Calculated properties

PbBeF4 [Pnma] was studied in r²SCAN+rVV10, where its mh* (∥ c) equals 2.7 mₑ, its effective hole mass parallel to a equals 3.1 mₑ and its hole mass along the b-axis equals 12 mₑ.

Within r²SCAN+rVV10, Ag2HgSiTeS3 [Cm] is found to have a hole mass along the b-axis of 0.40 mₑ, a hole eff. mass (23° from ab-plane normal) of 1.2 mₑ and a hole effective mass mh* at 23° from [100] of 2.2 mₑ.

AcIBr2 [#63] was studied in r²SCAN+rVV10, where its mh* (∥ c) equals 0.62 mₑ, its effective hole mass parallel to a equals 1.7 mₑ and its hole mass along the b-axis equals 4.2 mₑ.

C9H12CuN2O7 [#2] was studied in r²SCAN+rVV10, where its hole effective mass at 8° from the b axis equals 24 mₑ.

Within r²SCAN+rVV10, Rb2C6O4Br2·2H2O [P21/c] is found to have a hole mass along the b-axis of 1.4 mₑ and an effective hole mass parallel to a of 12 mₑ.

Within r²SCAN+rVV10, C17H8Br2F4O2 [#2] is found to have an effective hole mass parallel to a of 2.6 mₑ.

Within r2SCAN meta-GGA, Bi2MoO6 [#64] is found to have a mh* (∥ c) of 1.8 mₑ, a hole mass along the b-axis of 1.9 mₑ and an effective hole mass parallel to a of 2.7 mₑ.

C3H12N12O2 [#2] was studied in r²SCAN+rVV10, where its effective hole mass at 24 degrees from the direction perpendicular to the a–c plane equals 5.1 mₑ, its hole mass 18° off [1−11] equals 21 mₑ and its hole mass 22° off [10−1] equals 44 mₑ.